Task: estimate the PBE0-D3(BJ)//ωB97X-D3(BJ) result for the gas-phase dissociative electron attachment e⁻ + GeEtCl → GeEt + Cl⁻ (remark: not checked against measurements).
Answer: 0 K thermochemical threshold energy 0.64 eV

Q: What does ωB97M-V//ωB97X-D3(BJ) give for the gas-phase dissociative ionization e⁻ + BH2(iPr) → BH(iPr)⁺ (rearranged) + H + 2 e⁻ (remark: not checked against measurements)?
A: The 0 K thermochemical threshold energy is 10.96 eV.

Task: estimate the ωB97M-V//ωB97X-D3(BJ) result for the gas-phase dissociative ionization e⁻ + SF4Br → SF4⁺ + Br + 2 e⁻ (remark: not checked against measurements; a species has a lower, rearranged form; the neutral has a lower form).
Answer: 0 K thermochemical threshold energy 10.86 eV

Task: estimate the PBE0-D3(BJ)//ωB97X-D3(BJ) result for the gas-phase dissociative electron attachment e⁻ + Zr(CH2SiMe3)Cl3 → Zr(CH2SiMe3)Cl2⁻ + Cl (remark: not checked against measurements; a ground state's spin is unsure).
Answer: 0 K thermochemical threshold energy 4.02 eV

Task: estimate the r2SCAN-D4//ωB97X-D3(BJ) result for the gas-phase dissociative ionization e⁻ + Ru(MeCp)2 → Ru(MeCp)⁺ + MeCp + 2 e⁻ (remark: not checked against measurements).
Answer: 0 K thermochemical threshold energy 11.34 eV

Task: estimate the r2SCAN-D4//ωB97X-D3(BJ) result for the gas-phase ion-pair formation e⁻ + MgH(NEtMe) → MgH⁻ + NEtMe⁺ (rearranged) + e⁻ (remark: not checked against measurements).
Answer: 0 K thermochemical threshold energy 7.36 eV

Task: estimate the CCSD(T)//ωB97X-D3(BJ) result for the gas-phase dissociative electron attachment e⁻ + NtBu → (CH3)2CN⁻ + CH3 (parent molecule: tert-butylnitrene) (remark: not checked against measurements).
Answer: 0 K thermochemical threshold energy 0.22 eV

Q: What does B2GP-PLYP-D3(BJ)//ωB97X-D3(BJ) give for the gas-phase dissociative electron attachment e⁻ + CH2CHO → C2H3⁻ + O (parent molecule: vinoxy radical) (remark: not checked against measurements)?
A: The 0 K thermochemical threshold energy is 4.77 eV.